* Ca$_2$AsP [P-6m2]: r2SCAN + SOC spin-splitting energy ΔE (VB) 0.00 meV, spin splitting of the conduction band 0.00 meV
* Sc11Sb3O24 [P1]: r2SCAN + SOC spin-splitting energy ΔE (VB) 0.00 meV, spin splitting of the conduction band 0.00 meV
* MoTeS [R3m]: r2SCAN + SOC spin-splitting energy ΔE (VB) 0.00 meV, spin splitting of the conduction band 23 meV
* Na$_2$LiCdCl$_5$ [Cmc2$_1$]: r2SCAN + SOC spin-splitting energy ΔE (VB) 0.00 meV, spin splitting of the conduction band 0.00 meV